DFT results

We ran r²SCAN+D3(BJ)-ATM+SOC on the point defect Mo<sub>Nb</sub> (15-fold site) in Nb<sub>4</sub>Cu<sub>3</sub> (space group Cmmm) (substituted fraction x = 1/16) and found that its density of states within about 0.4 eV of the Fermi energy is 0.847 states/eV per atom.

When the point defect Al<sub>Ta</sub> in cubic tantalum(IV) carbide (3.7% Al doping) is calculated with PBEsol, the density of states within about 0.4 eV of the Fermi energy is 0.293 states/eV per atom.

We ran r2SCAN on a neutral Pd-on-Bi antisite (site 2 of 2) in CrPd12Bi3 (space group P4/mmm) (32-atom cell, from the pure elements) and found that its defect formation enthalpy ΔH<sub>f</sub> is 0.87 eV.

We ran HSE06 on the (110) surface of MgScRhPd (space group F-43m) (11.2 Å thick film) and found that its calculated E<sub>g</sub> is 0.00 eV.

We ran HSE06 on the (001) surface of Ag<sub>8</sub>Al<sub>3</sub> (space group C2/m) (10.1 Å thick film) and found that its density of states within about 0.2 eV of the Fermi energy is 0.242 states/eV per atom.

When the point defect Br<sub>F</sub> (2-fold site) in Rb<sub>2</sub>TiF<sub>5</sub> (space group P4/mmm) (substituted fraction x = 1/20) is calculated with LDA (remark: doubtful: it includes the strain energy of another functional's geometry), the substitution energy is 4.00 eV.

We ran vdW-DF-cx on WMoS<sub>3</sub>Se (space group C2/m) and found that its calculated E<sub>g</sub> is 0.83 eV.

When monoclinic GaAlIn3BP6 (space group No. 8) is calculated with r2SCAN (remark: doubtful: the cell and its end members may not have kept one structure), the ΔE<sub>mix</sub> vs. Cm GaAl<sub>4</sub>BP<sub>6</sub> and Cm GaIn<sub>4</sub>BP<sub>6</sub> is -16.80 meV atom⁻¹.

We ran LDA on In<sub>4</sub>Sn<sub>2</sub>GaBi (space group P-4m2) (remark: doubtful: it includes the strain energy of another functional's geometry) and found that its formation energy per atom is 0.05 eV/atom.

When Sc<sub>8</sub>Te<sub>3</sub>S (space group I4mm) is calculated with PBEsol, the average volume per atom is 23.6 Å³/atom.

We ran HSE06 on the (101) surface of SrRh<sub>2</sub>Sn<sub>2</sub> (space group I4/mmm) (4.1 Å thick film) (remark: doubtful) and found that its density of states within about 0.2 eV of the Fermi energy is 0.521 states/eV per atom.

When Ag<sub>8</sub>Au<sub>2</sub>Sn<sub>2</sub>Bi<sub>3</sub>Sb (space group Fmm2) is calculated with PET-MAD-S 1.6 (machine-learned potential), the formation energy per atom is 0.12 eV/atom.

We ran PBEsol on V<sub>4</sub>PdAu<sub>3</sub>Ni<sub>16</sub> (space group P-43m) (remark: doubtful: the average over energy may be far from the value at the Fermi level itself, and can even change the other way) and found that its density of states within about 0.4 eV of the Fermi energy is 1.089 states/eV per atom.

We ran PBEsol on MgAl<sub>2</sub>Se<sub>4</sub> (space group I-42m) and found that its average volume per atom is 24.7 Å³/atom.

When KTl<sub>2</sub>AgH<sub>4</sub> (space group Imm2) is calculated with LAK (remark: doubtful: it includes the strain energy of another functional's geometry), the formation energy per atom is 0.08 eV/atom.

We ran r2SCAN on the point defect Sn<sub>As</sub> in BaPtAs<sub>2</sub>O<sub>8</sub> (space group C2/m) (substituted fraction x = 1/6) (remark: doubtful: two programs disagree under PBEsol) and found that its substitution energy is 1.76 eV.

When the (110) surface of IrNiCu<sub>2</sub> (space group P4mm) (9.2 Å thick film) is calculated with HSE06 (remark: doubtful: it includes the strain energy of another functional's geometry), the surface energy per unit area is 2.11 J m⁻².

When the point defect Sn<sub>Tl</sub> in CrVO4-type thallic phosphate (substituted fraction x = 1/6) is calculated with r2SCAN, the substitution energy is -2.04 eV.

We ran PBEsol on the point defect Ce<sub>Mo</sub> in molybdenum diphosphide (space group Cmc2<sub>1</sub>) (substituted fraction x = 1/12) and found that its substitution energy is 2.02 eV.

When the (11-20) surface of LaIrAs<sub>2</sub> (space group R-3m) (10.2 Å thick film) is calculated with PBEsol, the surface energy per unit area is 1.27 J m⁻².

When a 2D slab of CdSn<sub>2</sub>O<sub>2</sub>Br<sub>2</sub> (space group C2/m) (2 layers thick) is calculated with HSE06, the E<sub>vac</sub> − E<sub>VBM</sub> is 6.31 eV.

When the (001) surface of BaMgS<sub>2</sub> (space group Pnma) (20.7 Å thick film) is calculated with HSE06, the calculated min. direct gap is 3.317 eV.

We ran HSEsol on Ca<sub>2</sub>MgO<sub>3</sub> (space group Immm) and found that its calculated E<sub>g</sub> is 5.76 eV.

When the (110) surface of TiTaWAl (space group P4mm) (9.2 Å film) is calculated with LDA, the density of states within about 0.2 eV of the Fermi energy is 0.819 states/eV per atom.